Relaxed structures from a DFT study of the gas-phase reaction Ru(dmpd)2 + SiH(NH2)3 → RuH(dmpd) + Si(NH2)3(CH(C(CH2)(CH3))2); second reactant: a molecular model of a hydride on nitride, surface modeled: silicon nitride, dmpd: 2,4-dimethylpentadienyl

They can include metastable forms and fragments. Learned potentials proposed many of the starting structures.

The products' complex (14 C, 29 H, 3 N, 1 Ru and 1 Si atoms, singlet), relaxed in ωB97X-D3(BJ):
48
pbc="F F F"
Ru 0.948 0.734 -0.196
C -3.477 -1.328 0.659
H -3.267 -0.338 1.069
H -4.454 -1.77 0.88
C -2.595 -1.974 -0.116
C -2.919 -3.323 -0.713
H -2.969 -3.245 -1.813
H -3.88 -3.715 -0.349
H -2.13 -4.056 -0.477
C -1.218 -1.442 -0.471
H -0.978 -1.845 -1.472
C -1.079 0.078 -0.589
C -1.039 0.899 0.573
H -1.469 1.902 0.523
H -1.131 0.444 1.568
C -1.741 0.593 -1.853
H -2.793 0.257 -1.886
H -1.232 0.207 -2.75
H -1.741 1.689 -1.906
C 3.115 0.852 -0.172
H 3.708 0.019 0.227
H 3.499 1.215 -1.125
C 2.63 1.775 0.813
C 3.018 1.622 2.266
H 3.94 2.193 2.469
H 2.233 1.983 2.947
H 3.239 0.571 2.508
C 1.662 2.751 0.483
H 1.287 3.375 1.301
C 0.936 2.822 -0.76
C 1.231 2.018 -1.899
H 2.245 1.885 -2.272
H 0.482 2.058 -2.695
C -0.223 3.794 -0.793
H -0.999 3.477 -1.502
H 0.151 4.772 -1.139
H -0.683 3.94 0.195
N 1.049 -0.832 1.298
H 2.013 -1.094 1.472
H 0.653 -0.49 2.165
Si 0.169 -2.184 0.553
H 1.124 -0.434 -1.277
N -0.516 -3.273 1.682
H 0.031 -3.84 2.308
H -1.476 -3.172 1.972
N 1.428 -3.039 -0.244
H 1.965 -2.541 -0.939
H 1.252 -3.992 -0.525
